PBEsol+U predicts that Ca$_3$Cu$_2$O$_5$ (Immm) (remark: without LO-TO splitting) has an ω$_{max}$(Γ) of 637 cm-1.
DFT (r2SCAN) predicts that CsIn(HPO$_4$)$_2$ (P$\bar{1}$) (remark: without LO-TO splitting) has an ω$_{max}$(Γ) of 3253 cm-1.
r2SCAN+U predicts that V$_3$O$_2$F$_5$ (Immm) (remark: without LO-TO splitting) has an ω$_{max}$(Γ) of 718 cm-1.
r2SCAN+rVV10 predicts that Ba4As2O (I4mm) (remark: without LO-TO splitting) has an ω$_{max}$(Γ) of 259 cm-1.
r2SCAN+rVV10 gives Ag(NH$_3$)Br (P2$_1$/m) (remark: without LO-TO splitting) an ω$_{max}$(Γ) of 3488 cm-1.
DFT (r2SCAN) gives BaY$_2$PdO$_5$ (P4/mbm) (remark: without LO-TO splitting) an ω$_{max}$(Γ) of 712 cm-1.
DFT (r2SCAN) gives BeGeAs2 (I-42d) (remark: without LO-TO splitting) an ω$_{max}$(Γ) of 542 cm-1.
r2SCAN+rVV10 gives Ta$_2$Te$_3$ (C2/m) (remark: without LO-TO splitting) an ω$_{max}$(Γ) of 219 cm-1.